Computed values

With r2SCAN ΔSCF, we obtain for a complex of a Mo dopant on a W site and a vacant S site (Mo$_{\mathrm{W}}$–Va$_{\mathrm{S}}$) in tungstenite (tungsten disulphide) [P6$_{3}$/mmc, No. 194] (2H polytype, at the measured lattice, charge 0, atom: W with 5 S at 2.36 to 2.40 Å and 1 Mo at 3.03 Å, 2.4 Å from the defect) (remark: such values missed their lab check, which had only other elements) a core-level W 4f binding-energy shift (relative to the perfect crystal) of -0.09 eV, an initial-state part of the W 4f shift (relative to the perfect crystal) of 0.00 eV and a final-state (screening) part of the W 4f shift (relative to the perfect crystal) of -0.09 eV.